According to DD-PBE0 on HSE06 geometries, a Zn–N defect pair (Zn_In–N_O) in bixbyite In2O3 (Ia-3, cubic) (charge +2, spin 1, on the In site with 6 O at a mean 2.19 Å, about C1 symmetry, nucleus: In with 5 O at 2.10 to 2.17 Å, 2.64 Å from the atom with the most spin) (remark: the isotropic part lacks core polarization) has a ¹¹⁵In isotropic hyperfine constant of -7.94 MHz and an anisotropic ¹¹⁵In hyperfine interaction constant b (A∥ = a + 2b) of 5.13 MHz. According to PBEsol ΔSCF on r2SCAN+rVV10 geometries, an O atom (bonded to H and O, and to Si of the surface) of intact adsorbed H2O2 on buckled-dimer Si0.5Ge0.5(100)p(2×2) surface without adsorbates (θ = 0.82 nm⁻²) (remark: not checked against measurements; one random arrangement of the alloy; at best metastable, as a reacted form is lower; less sure, as electrons probably drifted into a level that the hole pulls down) has a ΔEB(O 1s) relative to gas-phase H2O2 (O bonded to H and O) of -1.89 eV.